DFT results

## anatase O2Ti, N_O–N_O center, charge +1, spin 1/2, about Cs symmetry, nucleus: Ti with 5 O at 1.93 to 2.01 Å and 1 N at 2.05 Å, 2.05 Å from the atom with the most spin
PBEsol on HSE06 geometries results
remark: hardly checked against measurements for such a metal; this charge is never the stable one; much of the isotropic part may be the PAW potential's error; the orbital term is left out, and may be large
A_iso(⁴⁷Ti): 8.20 MHz

## antiferrodistortive O3SrTi, point defect Cd_Ti, charge -1, spin 1/2, about C1 symmetry, nucleus: Ti with 6 O at 1.87 to 2.05 Å, 2.02 Å from the atom with the most spin
HSE results
remark: this charge is never the stable one; some of the distortion may be the host's own
A_iso(⁴⁷Ti): 4.51 MHz
A_dip(⁴⁷Ti) (A∥ = A_iso + 2A_dip): 0.18 MHz
⁴⁷Ti quadrupolar coupling constant: -26.6 MHz
quadrupole asymmetry parameter: 0.83
Voronoi spin population of the atom: -0.031 electrons
s contribution to the site's PAW-sphere spin magnetisation: -0.002 electrons